Calculated properties

Within HSE06, substitutional Rh on the Ge site (Rh_{Ge}) in argutite (GeO2) (charge +1, spin 1, about D2h symmetry, nucleus: Ge with 6 O at 1.87 to 1.95 Å, 3.47 Å from the atom with the most spin, mean of 4 alike) is found to have a quadrupole coupling eQVzz/h of ⁷³Ge of 19.5 MHz, a field-gradient asymmetry η of 0.86, a net spin on the atom (in its Voronoi cell) of -0.002 electrons, a net s spin on the atom (in its PAW sphere) of -0.001 electrons and a net p spin on the atom (in its PAW sphere) of -0.002 electrons.